Calculated properties

DFT-PBEsol predicts that Nb self-diffusion along the Σ5 (310)[001] symmetric tilt grain boundary in bcc Nb (remark: the same calculation in r2SCAN missed its lab check) has a Nb monovacancy formation energy of 1.49 eV and a SIA formation energy of Nb of 0.37 eV.